| crystal | symmetry | case | method | result |
|---|---|---|---|---|
| AgWO3 | Pm-3m | - | DFT-PBEsol | formation energy -1.46 eV per atom |
| Zr2SSe3 | P-3m1 | on the lattice of Mo2SSe3 | r²SCAN+D3(BJ) | density of states within about 0.4 eV of the Fermi level 0.463 states/eV per atom |